Q: What does MS-B86bl give for Nb4W5 (space group P-3m1)?
A: The electronic DOS in a window of about ±0.2 eV centered on the Fermi energy is 0.524 states/eV per atom.

Q: What does PET-MAD-S 1.6 (machine-learned potential) give for Ti2Pt3 (space group No. 63)?
A: The average volume per atom is 15.7 Å³/atom.

Task: estimate the HSE06+D3 result for InGaTeS (space group Pm) (Pm order with 100% unlike pairs).
Answer: lattice parameter a 6.896 angstrom, b-axis lattice constant 3.965 angstrom, cell parameter along the c axis 8.763 angstrom, density 4.946 g cm⁻³ and ⟨dNN⟩ 2.524 angstrom

Task: estimate the PBEsol result for BaCuBi (space group No. 194).
Answer: elastic tensor component C44 27.39 GPa, Poisson's ratio from the Hill-averaged bulk and shear moduli 0.245, vL (polycrystal) 3.236 km s⁻¹, speed of sound (shear waves, polycrystal) 1.882 km s⁻¹ and Debye temperature derived from elastic moduli 200.8 K